Simulation summary

reaction Ru(PhEt)(chd)* → Ru(chd)* + PhEt* on Ru(10-15) precovered with 1.2 PhEt per nm², 1.69 nm² cell, PhEt: ethylbenzene, chd: 1,3-cyclohexadiene; r²SCAN+rVV10//rev-vdW-DF2 (remark: the same calculation in rev-vdW-DF2 missed its lab check on clean surfaces' barriers; an adsorbate's ring lies on the surface, and has nearly left its metal; the saddle has no imaginary mode on a rigid slab); activation energy from the adsorbed reactant 0.60 eV
RhF6* → RhF5* + F* on Rh(111) already carrying 6.0 × 10¹⁴ CH3/cm², 1.01 nm² cell; optB88-vdW//rev-vdW-DF2 (remark: the same calculation in rev-vdW-DF2 missed its lab check on clean surfaces' barriers; the search may have missed a lower arrangement of the layer); activation energy from the adsorbed reactant 0.61 eV; ΔETS relative to the clean surface (gas-phase reference for both) -0.55 eV
reaction AlH2(Cp)* → AlH(Cp)* + H* on Al-terminated NiAl(100); optB88-vdW//rev-vdW-DF2 (remark: the same calculation in rev-vdW-DF2 missed its lab check; an adsorbate's ring lies on the surface, and has nearly left its metal); activation energy from the adsorbed reactant 0.69 eV
the reaction MoH2Cp2* → MoH2(Cp)* + (Cp)* on Si-terminated tetragonal MoSi2(112) precovered with 6.1 Cl per nm², 1.65 nm² cell; RPBE//rev-vdW-DF2 (remark: the surface itself rearranges; includes a transfer of charge that depends on the cell, and is probably overstated; the layer rearranges into a higher form than its reference, and a lower one may exist; the search may have missed a lower arrangement of the layer; may include a further rebuilding of the surface; DFT didn't follow the whole path); activation energy from the adsorbed reactant 4.59 eV